Computed values

compound & symmetry & system & method & remark & result \\
\hline
Pb3HfZrTiO9 & P3m1 & +2% biaxial strain in the (0001) plane & GLLB-SC & - & hole effective mass (harmonic mean over directions) 0.854 m_0 \\
m-HfO2 & - & +1.5% biaxial strain parallel to (001), zero out-of-plane strain & PBE & doubtful & hole effective mass (harmonic mean over directions) 2.250 m_0 \\
In2Sc2YN5 & Cmcm, orthorhombic & - & r2SCAN & - & hole effective mass (harmonic mean over directions) 0.394 m_0; energy relative to the I4mm ordering -1.230 meV/atom \\
GaCuPCl & I212121, orthorhombic & (001) biaxial strain, ε = -1% & PBE & - & hole effective mass (harmonic mean over directions) 0.675 m_0; E_strained − E_unstrained 1.026 meV/atom; mean biaxial stress (tension positive) -0.633 GPa \\
ordered Zr0.25Ti0.75O2 & Cm, monoclinic & (100) biaxial strain, ε = -2% & PBE & doubtful & hole effective mass (harmonic mean over directions) 6.366 m_0 \\
ordered In0.5Ga0.5S & P-6m2, hexagonal & - & PBE+D3(BJ) & - & hole effective mass (harmonic mean over directions) 0.368 m_0; GH 18.73 GPa; Hill-averaged Young's modulus 47.07 GPa; elastic constant C11 88.97 GPa; elastic constant C12 26.43 GPa \\
LaCs3Br6 & Fm-3m, cubic & - & r2SCAN & doubtful & hole effective mass (harmonic mean over directions) 2.752 m_0 \\
Ca5CdO6 & Cm & - & PBE & doubtful & hole effective mass (harmonic mean over directions) 2.033 m_0 \\
InSc5N6 & P2/m, monoclinic & (001) biaxial strain, ε = +2.4% & PBEsol & - & hole effective mass (harmonic mean over directions) 0.415 m_0; E_strained − E_unstrained 18.15 meV/atom; mean biaxial stress (tension positive) 10.43 GPa \\
GaInY6N8 & C2/m, monoclinic & - & LDA & - & hole effective mass (harmonic mean over directions) 0.677 m_0 \\
Ga3LuO6 & Cm, monoclinic & - & PBE & doubtful & hole effective mass (harmonic mean over directions) 1.519 m_0 \\
Al2BiLaO6 & P42/mcm, tetragonal & - & PBEsol+D3 & - & hole effective mass (harmonic mean over directions) 1.159 m_0 \\
Cs2Ge2Br3I3 & Cm, monoclinic & (001) biaxial strain, ε = -2.4% & LDA & doubtful: the gap is so narrow that the bands may be inverted & hole effective mass (harmonic mean over directions) 0.083 m_0 \\
InGa3O6 & Cm & -3% biaxial strain in the (010) plane, other dimensions held & PBE & doubtful & hole effective mass (harmonic mean over directions) 1.322 m_0; E_strained − E_unstrained 23.35 meV/atom \\
BAl5N5P & P3m1, trigonal & - & LDA & - & hole effective mass (harmonic mean over directions) 0.396 m_0 \\
GaInSc2O6 & R3, rhombohedral & +1.5% biaxial strain parallel to (0001), zero out-of-plane strain & PBE & doubtful & hole effective mass (harmonic mean over directions) 2.936 m_0 \\